* bare α-Al2O3(1-102), recoil ejection of Al from the surface, single recoil event of 19.8 eV, Al knocked outward at 0° to the surface normal, starting 0.41 Å below the highest atom, 5 Al-O bonds to the substrate, 1.22 nm² supercell at 0 K: r2SCAN molecular dynamics restoring force on the aluminum atom at t = 42.14 fs 1.99 eV/Å, restoring force on the aluminum atom at t = 51.17 fs 1.71 eV/Å, restoring force on the aluminum atom at t = 61.05 fs 1.29 eV/Å, restoring force on the aluminum atom at t = 71.77 fs 0.94 eV/Å, restoring force on the aluminum atom at t = 83.26 fs 0.63 eV/Å